Computed values

## B2O3-II, (110) surface
r²SCAN results
surface energy γ: 0.63 J/m^2
experiment: B2O3 (phase not stated): mean surface energy = 0.096 J/m² (solid)